Simulation summary

compound	space group	system	functional	result
Ti2TaNb3Mo10	Pmmm	-	DFT-PBEsol	volume 15.8 Å³ per atom
CaY2Cu6 (10-10) surface	P6/mmm	t_film = 12.5 Å	AM05	computed band gap 0.00 eV
K2MgSnS4	I-42m	-	GAM	elastic Debye temperature 245.6 K
Pd2Ag5	C2/m	Ag-site Cu (Cu_Ag) (site 1 of 3), 1 out of 20	DFT-PBEsol	density of states within about 0.4 eV of the Fermi level 0.290 states/eV per atom
SrCaSO	I41md	-	LMBJ	computed band gap 4.04 eV
K3AuBr2	Immm	-	DFT-PBEsol	shear modulus (Hill average) 7.15 GPa; Young's modulus (Hill average) 18.39 GPa; Poisson's ratio (Hill average) 0.286; longitudinal speed of sound in a polycrystal 2.542 km/s; transverse speed of sound in a polycrystal 1.393 km/s; elastic Debye temperature 140.6 K
RhCoPt2	R-3m	-	PET-OMat-S (machine-learned potential)	shear modulus (Hill average) 99.96 GPa; Young's modulus (Hill average) 259.0 GPa; elastic constant C11 370.6 GPa; elastic constant C12 151.2 GPa; elastic constant C13 123.8 GPa; elastic constant C33 363.6 GPa
MgLaZnIn	F-43m	Zn-site Hg (Hg_Zn), 1 out of 8	DFT (r2SCAN)	lattice constant a 7.341 Å
Y3RhIn2Al3	P31m	Al-site Fe (Fe_Al), 1 out of 9	hybrid DFT (HSE06)	substitution energy 1.32 eV
Hf6TiN7	I4/mmm	N-site C (C_N) (site 3 of 4), with 14.3% carbon	optB88-vdW	density of states within about 0.4 eV of the Fermi level 0.327 states/eV per atom
Ca3AlO	Pm-3m	-	vdW-DF-cx+U	density of states within about 0.4 eV of the Fermi level 0.549 states/eV per atom
Zr3Ta4C7	P1	neutral vacancy on the Ta sublattice (V_Ta) (site 3 of 4), 42-atom simulation cell	hybrid DFT (HSE06)	density of states within about 0.4 eV of the Fermi level 0.199 states/eV per atom